Computed values

| crystal | symmetry | case | functional | remark | result |
|---|---|---|---|---|---|
| TiSi<sub>3</sub>NbC<sub>5</sub> | P3m1, no. 156 | - | CHGNet 0.3.0 (machine-learned potential) | - | V/N 11.7 A^3/atom |
| MnLaSbO<sub>6</sub> | P312, no. 149 | +2% biaxial strain in the (0001) plane, other dimensions held | rVV10+U | - | largest local spin magnetic moment μ<sub>spin</sub> 3.017 μ_B; strain energy 11.46 meV atom⁻¹; average in-plane normal stress (+ tensile, − compressive) 6.410 GPa |
| FeNb<sub>5</sub> | P4/mmm, no. 123 | - | PET-OMat-S (machine-learned potential) | - | frequency of the lowest Γ-point optical mode (negative values denote imaginary frequencies) 54.65 cm-1 |
| CrMg<sub>4</sub>STe<sub>4</sub> | I-4, no. 82 | - | AM05 | doubtful: it includes the strain energy of another functional's geometry | E<sub>f</sub> -0.62 eV/atom |
| Al<sub>3</sub>B<sub>2</sub>P<sub>5</sub> | I-4m2, no. 119 | on the lattice of Al3B2As5 | r2SCAN | - | hole eff. mass (directional harmonic avg.) 0.362 m_e |
| Pd<sub>5</sub>SrGe<sub>2</sub> | Immm, no. 71 | +3.6% biaxial strain in the (001) plane, other dimensions held | r2SCAN | - | average distance from each atom to its closest neighbor 2.587 angstrom; shortest Sr–neighbor distance in the first coordination shell 3.304 angstrom; longest Sr bond length in the first coordination shell 4.124 angstrom |
| InAgTe<sub>2</sub> | Pca2<sub>1</sub>, no. 29 | - | HSE06 | doubtful: it includes the strain energy of another functional's geometry | ΔE relative to the Pna21 configuration 65.77 meV atom⁻¹ |
| MgV3N | Pm-3m | - | HSE06 | - | calculated energy band gap 0.00 eV |